DFT results

crystal, symmetry, system, method, frequency below which phonons contribute 50% of κL in 100 nm grains [cm⁻¹], frequency below which phonons contribute 90% of κL in 100 nm grains [cm⁻¹]
AsGePZn, I2_12_12_1, T = 600 K, r2SCAN, 66, 141
HfCoAs, F-43m, at 600 K, r2SCAN, 83, 201
PtRb2Te2, Immm, T = 300 K, r²SCAN+rVV10, 37, 79
Al5Sb3Te3, Pmm2, T = 300 K, r²SCAN+rVV10, 61, 111